{"formula": "double perovskite Nd2ZnIrO6", "xc": "DFT (r2SCAN)", "E_form [eV per atom]": -2.44}